amorphous SiO2 with 4.1 OH per nm², reaction O-H* + Hf(OtBu)4 → O-Hf(OtBu)3* + tBuOH (Hf(OtBu)4 = tetrakis(tert-butoxo)hafnium) at a full inhibitor layer of acetic acid (bound by AcOH + OH* → C2H3O2* + H2O; 3.4 per nm²), 1.45 nm² cell, gas at 10 Pa; transition-state theory on optB88-vdW//r2SCAN+rVV10 (remark: not checked against measurements; an unconfirmed saddle; one patch of a glass that a learned potential made; the separated products may be too high; the slab has a lower form; with estimated vibrations); log10 of the net rate per site in s⁻¹ at 150 °C, ignoring competing reactions 3.2; log10 of the net rate per site in s⁻¹ at 250 °C, ignoring competing reactions 1.7; log10 of the net rate per site in s⁻¹ at 350 °C, ignoring competing reactions 0.5
clean TiN(100), reaction [C4H9O3P]H* + MoOCl4 → [C4H9O3P]MoOCl3* + HCl at a full inhibitor layer of butylphosphonic acid (bound by BuPO3H2 → PC4H10O3* + ½ H2; 5.6 per nm²), less one molecule per cell,, 10 Pa gas pressure, 1.78 nm² cell; transition-state theory on optB88-vdW//r2SCAN+rVV10 (remark: not checked against measurements; each molecule is taken to wait as the bound ion; the adsorbed precursor is ionized, so this holds only at about one per cell; with estimated vibrations); log10 of the net rate per site in s⁻¹ at 250 °C, ignoring competing reactions -4.5; log10 of the net rate per site in s⁻¹ at 400 °C, ignoring competing reactions -1.4; log10 of the net rate per site in s⁻¹ at 550 °C, ignoring competing reactions -1.2
bare Cu(111) slab, reaction Hf(OtBu)4 → Hf(OtBu)3* + OtBu* (Hf(OtBu)4 = tetrakis(tert-butoxo)hafnium) at a full inhibitor layer of butylphosphonic acid (bound by BuPO3H2 → PC4H10O3* + ½ H2; 5.4 per nm²), 10 Pa gas pressure, 1.48 nm² cell; transition-state theory on r2SCAN+rVV10 (remark: not checked against measurements; a structure isn't fully relaxed; a surface atom is drawn up, over an unknown barrier; from a constrained structure, not a true saddle; its electronic state is in doubt; the final products' energy is unknown; with estimated vibrations); log10 of the net rate per site in s⁻¹ at 150 °C, ignoring competing reactions -50.9; log10 of the net rate per site in s⁻¹ at 250 °C, ignoring competing reactions -42.0; log10 of the net rate per site in s⁻¹ at 350 °C, ignoring competing reactions -36.0
model native oxide of Cu: Cu2O(100), bridging OH coverage 5.6 per nm², reaction O-H* + Hf(NMe2)4 → O-Hf(NMe2)3* + HNMe2 (Hf(NMe2)4 = tetrakis(dimethylamido)hafnium) at a full inhibitor layer of acetylacetone (enol) (bound by Hacac + OH* → C5H7O2* + H2O; 2.8 per nm²), 10 Pa gas pressure, 1.43 nm² cell; transition-state theory on rev-vdW-DF2//r2SCAN+rVV10 (remark: not checked against measurements; with estimated vibrations); log10 of the net rate per site in s⁻¹ at 150 °C, ignoring competing reactions -30.2; log10 of the net rate per site in s⁻¹ at 250 °C, ignoring competing reactions -25.5; log10 of the net rate per site in s⁻¹ at 350 °C, ignoring competing reactions -22.2
bare Mo(110) slab, reaction MoCl5 → MoCl4* + Cl* at a full inhibitor layer of 1-hexene (bound by BuCHCH2 → C6H11* + ½ H2; 0.7 per nm²), 10 Pa gas pressure, 1.54 nm² cell; transition-state theory on optB88-vdW//r2SCAN+rVV10 (remark: not checked against measurements; an upper limit; other bonds change too; with estimated vibrations); log10 of the net rate per site in s⁻¹ at 250 °C, ignoring competing reactions 4.1; log10 of the net rate per site in s⁻¹ at 400 °C, ignoring competing reactions 4.1; log10 of the net rate per site in s⁻¹ at 550 °C, ignoring competing reactions 4.0
amorphous TiO2 surface bearing 4.1 OH groups per nm², reaction C3H9OSi* + H2 → C3H10OSi + H* at a full inhibitor layer of (dimethylamino)trimethylsilane (bound by SiMe3(NMe2) + H* → SiC3H9* + C2H7N; 3.4 per nm²), 10 Pa gas pressure, 1.46 nm² cell; transition-state theory on HSE06-D3(BJ)//r2SCAN+rVV10 (remark: r2SCAN+rVV10 missed its lab check on layers' densities and losses; one patch of a glass that a learned potential made); log10 of the net rate per site in s⁻¹ at 150 °C, ignoring competing reactions -18.2; log10 of the net rate per site in s⁻¹ at 250 °C, ignoring competing reactions -13.7; log10 of the net rate per site in s⁻¹ at 350 °C, ignoring competing reactions -11.0; log10 of the net rate per site in s⁻¹ at 450 °C, ignoring competing reactions -9.1
amorphous HfO2 surface bearing 6.7 OH groups per nm², reaction O-H* + MoO2Cl2 → O-MoO2Cl* + HCl, 10 Pa gas pressure, 1.19 nm² cell; transition-state theory on HSE06-D3(BJ)//r2SCAN+rVV10 (remark: r2SCAN+rVV10 missed its lab check on sticking probabilities; a lower path may exist; one patch of a glass that a learned potential made; with estimated vibrations); log10 of the net rate per site in s⁻¹ at 150 °C, ignoring competing reactions 4.2; log10 of the net rate per site in s⁻¹ at 250 °C, ignoring competing reactions 4.2; log10 of the net rate per site in s⁻¹ at 350 °C, ignoring competing reactions 4.2; log10 of the net rate per site in s⁻¹ at 450 °C, ignoring competing reactions 4.1
amorphous Al2O3 surface bearing 7.2 OH groups per nm², reaction O-[C4H12NSi]* + HfCl4 → O-HfCl3* + [C4H12NSi]Cl at a full inhibitor layer of bis(dimethylamino)dimethylsilane (bound by SiMe2(NMe2)2 + H* → SiC4H12N* + C2H7N; 1.8 per nm²), less one molecule per cell,, 10 Pa gas pressure, 1.11 nm² cell; transition-state theory on optB88-vdW//r2SCAN+rVV10 (remark: not checked against measurements; an unconfirmed saddle; one patch of a glass that a learned potential made; the slab has a lower form; with estimated vibrations); log10 of the net rate per site in s⁻¹ at 150 °C, ignoring competing reactions -16.3; log10 of the net rate per site in s⁻¹ at 250 °C, ignoring competing reactions -10.7; log10 of the net rate per site in s⁻¹ at 350 °C, ignoring competing reactions -6.8
bare Ru(0001) slab, reaction C2H3O2* → C2H3O* + O* at a full inhibitor layer of acetic acid (bound by AcOH → C2H3O2* + ½ H2; 7.6 per nm²), slab cell with a surface area of 1.57 nm²; transition-state theory on optB88-vdW//r2SCAN+rVV10 (remark: r2SCAN+rVV10 missed its lab check on layers' densities and losses; faster ways of decomposing weren't searched; other bonds change too; the product can fall back, so it assumes a further step that takes 1 s; the products may lie far above their lowest places); log10 of the net rate per site in s⁻¹ at 150 °C, ignoring competing reactions -24.3; log10 of the net rate per site in s⁻¹ at 250 °C, ignoring competing reactions -19.7; log10 of the net rate per site in s⁻¹ at 350 °C, ignoring competing reactions -16.5; log10 of the net rate per site in s⁻¹ at 450 °C, ignoring competing reactions -14.2
amorphous Si3N4 with 4.3 NH2 and 4.3 NH per nm², carrying the product of Ru(dmbd)(CO)3 → Ru(dmbd)(CO)2* + CO, reaction Ru(dmbd)(CO)2* + H2 → Ru(dmbd)(CO)2(H2) (which leaves the surface), 10 Pa gas pressure, 1.16 nm² cell; transition-state theory on optB88-vdW//r2SCAN+rVV10 (remark: not checked against measurements; its edge-sharing tetrahedra may be unusually reactive; one patch of a glass that a learned potential made; the slab has a lower form); log10 of the net rate per site in s⁻¹ at 150 °C, ignoring competing reactions -7.2; log10 of the net rate per site in s⁻¹ at 250 °C, ignoring competing reactions -4.9; log10 of the net rate per site in s⁻¹ at 350 °C, ignoring competing reactions -3.3; log10 of the net rate per site in s⁻¹ at 450 °C, ignoring competing reactions -2.1
bare W(110) slab, reaction [CH2O]* + HfCp2Me2 → Me* + [CH2O]Hf(C5H5)2Me* (HfCp2Me2 = bis(cyclopentadienyl)dimethylhafnium) at a full inhibitor layer of trimethoxy(propyl)silane (bound by Si(nPr)(OMe)3 → SiC5H13O2* + CH2O* + ½ H2; 2.0 per nm²), 10 Pa gas pressure, 1.48 nm² cell; transition-state theory on rev-vdW-DF2//r2SCAN+rVV10 (remark: not checked against measurements; an unconfirmed saddle; the product can fall back, so it assumes a further step that takes 1 s; with estimated vibrations); log10 of the net rate per site in s⁻¹ at 150 °C, ignoring competing reactions -21.6; log10 of the net rate per site in s⁻¹ at 250 °C, ignoring competing reactions -20.6; log10 of the net rate per site in s⁻¹ at 350 °C, ignoring competing reactions -19.9
amorphous Si2N2O with 1.7 NH2, 3.4 OH and 3.4 NH per nm², reaction N-H* + Ru(EtCp)2 → N-Ru(EtCp)* + EtCpH (Ru(EtCp)2 = bis(ethylcyclopentadienyl)ruthenium), 1.18 nm² cell, gas at 10 Pa; transition-state theory on ωB97M-V//r2SCAN+rVV10 (remark: r2SCAN+rVV10 missed its lab check on sticking probabilities; an upper limit; its edge-sharing tetrahedra may be unusually reactive; one patch of a glass that a learned potential made; the slab has a lower form; with estimated vibrations); log10 of the net rate per site in s⁻¹ at 150 °C, ignoring competing reactions -20.5; log10 of the net rate per site in s⁻¹ at 250 °C, ignoring competing reactions -16.5; log10 of the net rate per site in s⁻¹ at 350 °C, ignoring competing reactions -14.0; log10 of the net rate per site in s⁻¹ at 450 °C, ignoring competing reactions -12.3
hydroxylated (-111) surface of monoclinic ZrO2, with 4.5 bridging OH groups per nm², reaction [C5H7O2]* + Ru(EtCp)2 → EtCp* + [C5H7O2]Ru(EtCp)* (Ru(EtCp)2 = bis(ethylcyclopentadienyl)ruthenium) at a full inhibitor layer of acetylacetone (enol) (bound by Hacac + OH* → C5H7O2* + H2O; 3.0 per nm²), 10 Pa gas pressure, 1.33 nm² cell; transition-state theory on r2SCAN+rVV10 (remark: not checked against measurements; from a constrained structure, not a true saddle; the final products' energy is unknown; with estimated vibrations); log10 of the net rate per site in s⁻¹ at 150 °C, ignoring competing reactions -65.5; log10 of the net rate per site in s⁻¹ at 250 °C, ignoring competing reactions -53.3; log10 of the net rate per site in s⁻¹ at 350 °C, ignoring competing reactions -45.0
amorphous MoO3 with 4.1 OH per nm² (a model of molybdenum's native oxide), reaction [C6H6N]* + Hf(NMe2)4 → NMe2* + [C6H6N]Hf(NMe2)3 (Hf(NMe2)4 = tetrakis(dimethylamido)hafnium) at a full inhibitor layer of aniline (bound by aniline + OH* → C6H6N* + H2O; 2.7 per nm²), 1.46 nm² cell, gas at 10 Pa; transition-state theory on HSE06-D3(BJ)//r2SCAN+rVV10 (remark: not checked against measurements; a structure isn't fully relaxed; an inhibitor lifts off the surface, over an unknown barrier; from a constrained structure, not a true saddle; its electronic state is in doubt; one patch of a glass that a learned potential made; with estimated vibrations); log10 of the net rate per site in s⁻¹ at 150 °C, ignoring competing reactions -8.6; log10 of the net rate per site in s⁻¹ at 250 °C, ignoring competing reactions -3.5; log10 of the net rate per site in s⁻¹ at 350 °C, ignoring competing reactions -1.4
bare Co(0001), reaction WCl5 → WCl4* + Cl*, 0.84 nm² cell, gas at 10 Pa; transition-state theory on rev-vdW-DF2//r2SCAN+rVV10 (remark: this method missed its lab check on sticking probabilities; its electronic state is in doubt; the product can fall back, so it assumes a further step that takes 1 s); log10 of the net rate per site in s⁻¹ at 150 °C, ignoring competing reactions 4.1; log10 of the net rate per site in s⁻¹ at 250 °C, ignoring competing reactions 3.9; log10 of the net rate per site in s⁻¹ at 350 °C, ignoring competing reactions 3.6; log10 of the net rate per site in s⁻¹ at 450 °C, ignoring competing reactions 3.1
bare cubic TaN(100), distorted, reaction Ru(dmpd)2 → C14H21Ru* + H* (by C-H scission, on the surface's metal atoms; Ru(dmpd)2 = bis(2,4-dimethylpentadienyl)ruthenium), 1.54 nm² cell, gas at 10 Pa; transition-state theory on r2SCAN+rVV10 (remark: this method missed its lab check on sticking probabilities; includes a rearrangement of the surface; its electronic state is in doubt; other bonds change too; the adsorbed molecule has a nearly broken bond; the ideal slab's distortion is peculiar to this cell); log10 of the net rate per site in s⁻¹ at 150 °C, ignoring competing reactions 4.2; log10 of the net rate per site in s⁻¹ at 250 °C, ignoring competing reactions 4.1; log10 of the net rate per site in s⁻¹ at 350 °C, ignoring competing reactions 4.1; log10 of the net rate per site in s⁻¹ at 450 °C, ignoring competing reactions 4.1